compound; system; theory; attractive force drawing W back to the surface after 15.43 fs [eV/Å]; attractive force drawing W back to the surface after 32.27 fs [eV/Å]; attractive force drawing W back to the surface after 47.24 fs [eV/Å]; attractive force drawing W back to the surface after 68.24 fs [eV/Å]; attractive force drawing W back to the surface after 89.24 fs [eV/Å]; attractive force drawing W back to the surface after 116.24 fs [eV/Å]
initially bare W(110), then modified (added O: 4.7 per nm²); recoil ejection of W from the surface, kick along the outward normal to the W atom, which has 10 W-W and 2 W-O bonds to the surface and lies 1.15 Å below the highest atom, 0.85 nm² cell at 0 K, one trajectory after a recoil of 12.58 eV; r2SCAN molecular dynamics; 4.97; 2.67; 3.01; 3.43; 3.23; 3.43